Calculated properties

Within r²SCAN+rVV10, amorphous B62Ca21Si17 oxynitride with 32% N (remark: a learned potential made the glass) is found to have an average bond distance of 1.806 Å and an energy of formation from the elements of -2.218 eV per atom. amorphous Si61Ca22B17 oxynitride with 58% N was studied in r²SCAN+rVV10 (remark: a learned potential made the glass), where its average bond distance equals 1.927 Å and its energy of formation from the elements equals -1.907 eV per atom. glassy Si$_{0.46}$Sr$_{0.25}$B$_{0.22}$Mg$_{0.07}$O$_{0.75}$N$_{0.54}$ was studied in r²SCAN+rVV10 (remark: a learned potential made the glass), where its average bond distance equals 2.030 Å and its energy of formation from the elements equals -2.202 eV per atom. glassy Si$_{0.66}$Sr$_{0.26}$B$_{0.08}$O$_{0.73}$N$_{0.65}$ was studied in r²SCAN+rVV10 (remark: a learned potential made the glass), where its average bond distance equals 2.051 Å and its energy of formation from the elements equals -2.148 eV per atom. amorphous Si63Sr24B13 oxynitride with 55% N was studied in r²SCAN+rVV10 (remark: a learned potential made the glass), where its average bond distance equals 2.033 Å and its energy of formation from the elements equals -1.959 eV per atom. Within r²SCAN+rVV10, glassy Si$_{0.66}$B$_{0.18}$Ca$_{0.16}$O$_{0.59}$N$_{0.78}$ (remark: a learned potential made the glass) is found to have an average bond distance of 1.852 Å and an energy of formation from the elements of -1.872 eV per atom. glassy Si$_{0.55}$B$_{0.31}$Mg$_{0.14}$O$_{1.56}$N$_{0.1}$ was studied in r²SCAN+rVV10 (remark: a learned potential made the glass), where its average bond distance equals 1.634 Å and its energy of formation from the elements equals -2.697 eV per atom. Within r²SCAN+rVV10, glassy Si$_{0.56}$Ba$_{0.19}$B$_{0.13}$Al$_{0.12}$O$_{0.74}$N$_{0.63}$ (remark: a learned potential made the glass) is found to have an average bond distance of 2.060 Å and an energy of formation from the elements of -2.119 eV per atom. glassy Si$_{0.6}$Sr$_{0.23}$B$_{0.09}$Y$_{0.08}$O$_{0.93}$N$_{0.5}$ was studied in r²SCAN+rVV10 (remark: a learned potential made the glass), where its average bond distance equals 2.079 Å and its energy of formation from the elements equals -2.422 eV per atom. glassy Si$_{0.6}$B$_{0.25}$Ca$_{0.15}$O$_{1.41}$N$_{0.21}$ was studied in r²SCAN+rVV10 (remark: a learned potential made the glass), where its average bond distance equals 1.767 Å and its energy of formation from the elements equals -2.652 eV per atom.